- amorphous mixed oxide of indium, gallium and zinc in the atomic proportions 4:2:3, O atom (neighbours Zn at 1.98 Å (which has 4 O), Zn at 2.03 Å (4 O), In at 2.15 Å (5 O), In at 2.28 Å (4 O); 2.82 Å from the defect) at an O vacancy (charge 0; the missing O was bonded to 2 In and 2 Zn; nearest metals In at 2.1 Å, Zn at 2.1 Å, Zn at 2.6 Å, In at 3.2 Å and In at 3.5 Å): r²SCAN ΔSCF (remark: not checked against measurements; a learned potential made the glass; it may ionize in a larger cell; includes a lasting rearrangement of the glass) core-level O 1s binding-energy shift (relative to its element's mean in the defect-free film) -0.16 eV
- gallium dangling bond back-bonded to three arsenic atoms near the interface of HfO$_2$ with the (110) surface of GaAs, 1.0 Å into the GaAs from interface 1, the upper (110) face of GaAs against HfO2, total charge 0, reaction: Ga• + H2 → Ga-H + H: RPBE + transition-state theory with a kT/h prefactor (remark: one path at one site in one model; the H2 is bound to the site; the released atom ends up bonded, not free; the products have a lower arrangement; not checked against measurements) log10 of the zero-point-corrected reverse rate per second (at 125 °C) 9.2, log10 of the zero-point-corrected reverse rate per second (at 400 °C) 11.0
- Σ67 (337)[1-10] symmetric tilt grain boundary in diamond-cubic Ge: HSE (remark: not checked against measurements; a lower structure may exist; may depend on the cell's size) work of separation 1.62 J/m²
- a-InGaZnO$_4$ at a low density of 5.24 g/cm³, In atom (neighbours O at 2.00, 2.03, 2.15 and 2.20 Å; nearest metal Zn at 3.11 Å; 2.33 Å from the defect) at an O vacancy (charge +2; the missing O was bonded to 1 In, 1 Ga and 1 Zn; nearest metals In at 2.3 Å, Zn at 2.4 Å, Ga at 2.8 Å, In at 3.1 Å and Ga at 3.4 Å): r²SCAN ΔSCF (remark: not checked against measurements; a learned potential made the glass; without the cell's charged background, about 0.2 eV higher per unit of positive charge) core-level In 3d binding-energy shift (relative to its element's mean in the defect-free film) 1.18 eV
- Σ9 (111)/(-1-15)[1-10] asymmetric tilt grain boundary in CsCl-type IrAl: r²SCAN shortest Al-Al distance 2.66 Å, shortest Al-Ir distance 2.37 Å, shortest Ir-Ir distance 2.73 Å
- gallium zinc oxide (amorphous, 5 Ga per 1 Zn), O atom (bonded to 3 Ga; 3.73 Å from the defect) at interstitial H (charge -1; as a hydroxyl; nearest metals Zn at 2.4 Å, Ga at 2.4 Å, Ga at 2.9 Å, Ga at 3.1 Å and Ga at 3.6 Å): r²SCAN (remark: not checked against measurements; a learned potential made the glass; metals trap two of the electrons, and in HSE06 such forms are almost never as stable as charge +1; includes a lasting rearrangement of the glass; without the cell's charged background, about 0.2 eV higher per unit of positive charge; with the core hole its sign may differ) initial-state O 1s binding-energy shift (relative to its element's mean in the defect-free film) -0.27 eV, initial-state O 1s binding-energy shift (relative to the same atom without the defect) 0.07 eV
- alpha-quartz SiO2 (P3221), C on O's site next to Mg on Si's site, charge +1, C1 symmetry, atom: the defect's C, with 2 O and 1 Si as neighbours: r²SCAN single-atom (Einstein) wavenumber (stiffest axis, with all other atoms held) 1007 cm-1, single-atom (Einstein) wavenumber (middle axis, with all other atoms held) 742 cm-1, single-atom (Einstein) wavenumber (softest axis, with all other atoms held) 401 cm-1
- the aqueous equilibrium [Ni(H2O)6]²⁺ + C2O4²⁻ ⇌ [Ni(C2O4)(H2O)4] + 2 H2O, ligand, in any protonation state: oxalate: ωB97M-V/C-PCM//B3LYP-D4 with no outer waters (remark: the same calculation in ωB97M-V/SMD missed its lab check) log10 of the binding constant at 25 °C 21.5
- isolated Cu⁰–Se⁰ atom pair, lowest electronic state found, relative to the separate atoms: scalar-relativistic PBE0 (remark: not checked against measurements) interaction energy (0.6 Å apart) 863.6 eV, interaction energy (0.7 Å apart) 502.6 eV, interaction energy (0.8 Å apart) 290.9 eV, interaction energy (0.9 Å apart) 166.6 eV, interaction energy (1 Å apart) 98.27 eV, interaction energy (1.1 Å apart) 59.57 eV
- In/Sb co-substituted anatase TiO$_2$ with 1 In and 1 Sb on the Ti sublattice per 8 f.u., lowest arrangement found, stress-free, space group P1: r²SCAN+rVV10 (remark: not checked against measurements) mean bond length of Ti 1.948 Å, shortest bond of Ti 1.868 Å, effective coordination number of Ti 5.8, largest displacement of Ti from its ideal site 0.10 Å, mean bond length of In 2.115 Å, shortest bond of In 2.069 Å
- Si, Mn at an interstitial site, charge +2, spin 5/2, about Td symmetry, nucleus: Si with 4 Si at 2.36 to 2.43 Å and 1 Mn at 2.77 Å, 2.77 Å from the atom with the most spin, mean of 6 alike: HSE (remark: the isotropic part lacks core polarization) isotropic ²⁹Si hyperfine coupling a -3.69 MHz, axial ²⁹Si hyperfine coupling b (A∥ = a + 2b) -1.10 MHz
- isolated Ti⁰–Ga⁰ atom pair, lowest electronic state found, relative to the separate atoms: scalar-relativistic ωB97M-V (remark: not checked against measurements) interaction energy (0.6 Å apart) 632.7 eV, interaction energy (0.7 Å apart) 369.6 eV, interaction energy (0.8 Å apart) 230.8 eV, interaction energy (0.9 Å apart) 148.8 eV, interaction energy (1 Å apart) 96.27 eV, interaction energy (1.1 Å apart) 62.47 eV
- van der Waals stack of 3 MoS$_2$ monolayers in an AbA–CaC–AbA arrangement, sites lettered from the bottom, anions in capitals: optB86b-vdW (remark: not checked against measurements) theoretical band gap 1.11 eV
- 4H-SiC, defect pair of the C vacancy and B replacing Si, in its lowest form at each charge: HSE (remark: not checked against measurements) transition level above the valence band top at a hydrostatic volume change of -1.5% (0/-1) 2.657 eV, transition level above the valence band top at a hydrostatic volume change of +1.5% (0/-1) 2.662 eV, transition level above the valence band top at -2% biaxial strain in the (001) plane (0/-1) 2.437 eV, transition level above the valence band top at +2% biaxial strain in the (001) plane (0/-1) 2.629 eV, transition level above the valence band top at -1% strain under uniaxial stress along [100] in the most favourable orientation (0/-1) 2.557 eV, transition level above the valence band top at +1% strain under uniaxial stress along [100] in the most favourable orientation (0/-1) 2.611 eV
- SOCl$_2$⁻ formation by electron attachment to gas-phase SO$_2$Cl$_2$ with loss of a neutral oxygen atom: PBE0-D3(BJ)//ωB97X-D3(BJ) (remark: not checked against measurements) thermochemical threshold energy at 0 K 1.49 eV
- bare TiN(100), reaction [CH3O]* + Mo(NtBu)2(NMe2)2 → NMe2* + [CH3O]Mo(NtBu)2(NMe2) (Mo(NtBu)2(NMe2)2 = bis(tert-butylimido)bis(dimethylamido)molybdenum) at a full inhibitor layer of trimethoxy(propyl)silane (bound by Si(nPr)(OMe)3 → SiC5H13O2* + CH3O*; 1.7 per nm²), less one molecule per cell,, 1.78 nm² cell: rev-vdW-DF2//r²SCAN+rVV10 (remark: not checked against measurements; from a constrained structure, not a true saddle; the constraint may raise the top; the products lie above the transition state) transition-state energy (relative to the separated reactants) 0.31 eV
- YAG (Al$_5$Y$_3$O$_{12}$), Na replacing Al, on the 16a site with 6 O neighbours at a mean 1.92 Å, with the pure elements as reservoirs: r²SCAN with HSE06 band edges (remark: a lower state may be missing; not checked against measurements) formation energy with Fermi level in mid gap 6.00 eV, most stable charge with Fermi level in mid gap -2 e
- indium zinc oxide (amorphous, 1 In per 3 Zn), O atom (bonded to 2 In and 2 Zn; 3.08 Å from the defect) at an O vacancy (charge +2; the missing O was bonded to 2 In and 2 Zn; nearest metals Zn at 1.8 Å, Zn at 2.4 Å, In at 2.6 Å, Zn at 2.6 Å and In at 2.7 Å): r²SCAN (remark: such values missed their lab check; a learned potential made the glass) quadrupole coupling C_Q of ¹⁷O -3.57 MHz, field-gradient asymmetry η 0.62
- the aqueous cleavage of the Si-O bond of Si(OH)F2-OH by acid hydrolysis with H3O⁺, 3 further explicit waters, etchant at 1 mol/L, associative path: PBE0-D3(BJ)/SMD//B3LYP-D4 (remark: this method missed its lab check; in ωB97M-V/SMD it lies below a neighboring minimum, so is no barrier from that side; probably too high, as the hydronium must stay beside the bond) Gibbs energy of the second transition state relative to the separated reactants (H transfer, 25 °C) 52.4 kJ/mol, Gibbs energy of the third transition state relative to the separated reactants (H transfer, 25 °C) 52.8 kJ/mol
- gas-phase dissociative electron attachment e⁻ + GeCl2(NEt2) → GeCl(NEt2)⁻ + Cl: B2GP-PLYP-D3(BJ)//ωB97X-D3(BJ) (remark: not checked against measurements) thermochemical threshold energy at 0 K 1.47 eV
- clean (0001) facet of Ru, tricarbonyl(trimethylenemethane)ruthenium adsorbed on a full inhibitor layer of CF3COOH (bound by CF3COOH → C2O2F3* + ½ H2; 6.3 per nm²), 1.57 nm² cell: optB88-vdW//r²SCAN+rVV10 (remark: not checked against measurements) molecular adsorption energy (negative if bound) -0.45 eV
- an isolated pair of neutral Be and Mo atoms, lowest electronic state found, head-on collision, by centre-of-mass energy: scalar-relativistic PBE0 (remark: not checked against measurements) distance of closest approach (at 1 eV) 1.791 Å, distance of closest approach (at 3 eV) 1.584 Å, distance of closest approach (at 10 eV) 1.276 Å, distance of closest approach (at 30 eV) 1.012 Å, distance of closest approach (at 100 eV) 0.763 Å, distance of closest approach (at 300 eV) 0.544 Å
- gaseous IrCp(CO)(CNMe), name: carbonyl(cyclopentadienyl)(methyl isocyanide)iridium: ωB97M-V without VV10//ωB97X-D3(BJ) dipole moment 3.90 D
- amorphous Si$_2$N$_2$O with 1.7 NH$_2$/nm², 3.4 OH/nm² and 3.4 NH/nm², band of the Si-O stretch of OH bonded to Si (the lower in wavenumber of 2 such; 2 modes per cell), 1.2 nm² cell: rev-vdW-DF2 (remark: one small patch, and a learned potential made the glass) mean length of the stretching bonds 1.650 Å
- single Ru interstitial in a-C:H with 36% H content, charge 0, mean over cells: r²SCAN (remark: the glass is a bond-switching model) Bader charge of Ru (at the start of migration) 0.60 e, net spin moment (at the start of migration) 0 μB, distance from Ru to its nearest atom (at the start of migration) 1.85 Å, strain energy of the glass (at the start of migration) 2.57 eV
- amorphous Al2O3 on amorphous SiO2, O atom (bonded to 1 H at 0.98 Å and 2 Al at 1.76 to 1.92 Å; bonded to the added H; 5.6 Å into the amorphous Al2O3 from the interface) at interstitial H (charge +1; 5.1 Å into the amorphous Al2O3 from the interface) in a stack: r²SCAN ΔSCF on HSE06 geometries (remark: atoms' shifts narrowly missed their lab check; one small model of the interface; includes a wider rearrangement of the stack) core-level O 1s binding-energy shift (relative to the same atom without the defect) 2.46 eV
- isolated F⁰–Bi⁰ atom pair, lowest electronic state found, relative to the separate atoms: scalar-relativistic CCSD(T) (remark: not checked against measurements; lacks spin-orbit coupling, which matters here) interaction energy (1.5 Å apart) 3.481 eV, interaction energy (1.6 Å apart) 0.014 eV, interaction energy (1.8 Å apart) -3.124 eV
- hydroxylated m-HfO$_2$(001) (7.6 bridging OH nm⁻²), etch step HCl(g) → Cl (on 1 Hf) + H (on 1 O) (HCl splitting its H-Cl bond, starting over Hf and O), 1.06 nm² cell: rev-vdW-DF2//r²SCAN+rVV10 (remark: not checked against measurements) adsorption energy before reaction (negative if bound) -0.34 eV, reaction energy (from the separated reactants to the product) -1.35 eV
- Al_Ga with an additional F near the a-SiO$_2$/a-InGaZnO$_4$ interface, model 2, 2.3 Å into the amorphous InGaZnO4 from interface 1: HISS (remark: one site in one model; the passivant doesn't stay bonded at the defect; not checked against measurements) passivation reaction energy (negative if exothermic) exchanging atoms with F2 molecules (Fermi level at mid-gap of amorphous InGaZnO4) -1.92 eV, passivation reaction energy (negative if exothermic) from HF, releasing 1/2 H2 (Fermi level at mid-gap of amorphous InGaZnO4) 1.12 eV
- perovskite-phase SrTiO$_3$ with La occupying 1 of the Sr sites and Al occupying 1 of the Ti sites in 4 formula units, lowest arrangement found, (001) film at +3% biaxial strain, space group P1, pseudocubic axes a ≤ b: LDA (remark: the same calculation in r2SCAN+rVV10 missed its lab check; for one orientation of the dopants; the cell is polar, so this may be a frozen ferroelectric's response; r2SCAN+rVV10 missed a lab check of how strain shifts anatase's soft mode; omits the quantum motion that keeps real SrTiO3 non-polar) soft-mode frequency along a 123 cm-1, soft-mode frequency along b 39 cm-1, soft-mode frequency along c 138 cm-1, soft-mode share of the ionic permittivity along a 0.34, soft-mode share of the ionic permittivity along b 0.46, soft-mode share of the ionic permittivity along c 0.11
- reaction RuCp2* → Ru(cyclo[CCHCHCHCH])(Cp)* + H* on Al-terminated RuAl(100) precovered with 22.3 Ru per nm², 1.61 nm² cell: harmonic transition-state theory on RPBE//rev-vdW-DF2 (remark: the barrier may be far too high, as the path may not begin at the reactant's lowest pose; the program warned about an electronic state; the search may have missed a lower arrangement of the layer; may be too fast, as any rise to the separated fragments isn't counted) log10 of the reaction probability per collision from the gas (300 °C) 0.0
- free-standing ML GaS containing a same-plane V_SV_S divacancy: dielectric-dependent range-separated hybrid r²SCAN most stable charge with Fermi level in mid gap 0.00 e, highest stable charge 2 e, lowest stable charge -2 e